## bcc W Σ13(510)[001] symmetric tilt GB with N solute, interstitial impurity, 3.91 impurity atoms per nm²
r2SCAN meta-GGA results
remark: the solute changed the boundary's structure
shortest N-W distance: 1.96 Å
Bader charge of the N solute: -1.54 e
expansion normal to the boundary, relative to the clean one: 0.10 Å